DFT results

compound & space group & functional & magnitude of the U spin magnetic moment with spin-orbit coupling [μ_B] & total spin magnetization with SOC [μB per formula unit] \\
\hline
K2Pd2UTe4 & C2/m & r2SCAN+rVV10 & 1.82 & 0.02 \\